bare diamond(100), with symmetric dimers (2×1), etch step O3(g) → O (on 1 C) + O2 (on 1 C) (O3 breaking its O-O bond), in-plane supercell area: 1.01 nm2 / RPBE//r2SCAN+rVV10 (remark: not checked against measurements; its electronic state is in doubt; r2SCAN+rVV10's magnetism here may be an artefact) / ΔE from the separated reactants to the product: -3.57 eV
amorphous WO3, reaction W-O + HBr → W-Br + H-O of one molecule with one W-O bond, at one 1.76 Å bond picked for a low product, with the attacked W bonded to 5 O, and the leaving O to 2 W at an angle of 126° to the bond / rev-vdW-DF2 on r2SCAN+rVV10 geometries (remark: the same calculation in r2SCAN+rVV10 missed its lab check on reaction energies; a learned potential made the glass; its cells are open ones, with large voids; the search is unsure in glasses with a metal; the molecule splits at another bond first) / ΔE_rxn (vs. free molecule + empty glass, negative = favourable): -1.19 eV
cyclo[CH(SiH)CHCHCHCH](ads) → C5H5(ads) + SiH(ads) over Si/Ti-terminated Ti5Si3 (0001) / RPBE//rev-vdW-DF2 (remark: not checked against measurements; the program warned about an electronic state) / reaction energy with each species adsorbed separately: -1.15 eV
Ge(110), with one H on each top Ge atom, etch step (*Ge)(*GeH)GeF2 → the surface without it + GeF2(g) (GeF2 leaving; once the site has reacted with 1 HF), 1.36 nm² cell / rev-vdW-DF2//r2SCAN+rVV10 (remark: r2SCAN+rVV10 missed its lab check on desorption) / energy change on reaction to the separated products: 0.74 eV / E_des of the gaseous product: 0.31 eV
reaction CNH2* → NH2* + C* on Al/Cu-terminated η2-CuAl(001) (axes b < c < a) / r2SCAN+rVV10//rev-vdW-DF2 (remark: not checked against measurements) / reaction energy with each species adsorbed separately: -0.80 eV
fluorine-passivated α-Al2O3(0001) with 10.2 fluorine atoms per nm², ligand transfer F* + Al(CH3)3 → CH3* + AlF(CH3)2, which hands CH3 to a top Al atom (originally bonded to 2 O and 2 F; already with 1 CH3 in place of as many F), in-plane supercell area: 1.37 nm2 / HSE06-D3(BJ)//r2SCAN+rVV10 (remark: not checked against measurements; the ligand ends on another atom; the starting surface has a lower form) / ΔE (most strongly bound state found → separated products): 1.91 eV
HI* decomposition to H* + I* on Si-terminated ZrSi2(021) (axis convention c < a < b) / optB88-vdW//rev-vdW-DF2 (remark: not checked against measurements) / reaction energy with each species adsorbed separately: -1.93 eV
AlBrCl2* → AlCl2* + Br* on D0₂₃-ZrAl3(110), Al-terminated / rev-vdW-DF2 (remark: this method puts whole depositions too far uphill) / reaction energy with each species adsorbed separately: -0.07 eV